Q: What does r²SCAN give for TaV$_6$Ir [#200]?
A: The density ρ is 10.01 g/cm3, the formation energy with respect to competing phases is 119 meV per atom, the cohesive energy per atom is 5.60 eV per atom and the DOS at the Fermi level is 1.07 per eV per atom.